First-principles data

HSE predicts that Sn2As2Te5 (space group P-3m1) (+2% equibiaxial strain in (0001), other strain components zero) has a calculated bandgap energy of 0.3 eV.